DFT results

At the HSE06 on r2SCAN+rVV10 geometries level, P21/c-phase Hf0.5Zr0.5O2 with 6.25% of the cation sites taken by Ta and 3.12% of the anion sites taken by N (fully relaxed Hf15Zr15Ta2O62N2 supercell, one special quasi-random structure) (remark: not checked against measurements) shows an offset of the highest occupied level from that of the polar Pca2_1 phase, aligned at the anions of -0.06 eV and a CBM position referenced to the CBM of the polar Pca21 phase, using anion alignment of -0.16 eV.
At the HSE06 on r2SCAN+rVV10 geometries level, P42/nmc tetragonal ZrO2 containing 3.12% yttrium and 3.12% tantalum on the metal sites (fully relaxed Zr30YTaO64 supercell, one special quasi-random structure) (remark: not checked against measurements) shows an offset of the highest occupied level from that of the polar Pca2_1 phase, aligned at the anions of -0.19 eV and a CBM position referenced to the CBM of the polar Pca21 phase, using anion alignment of 0.13 eV.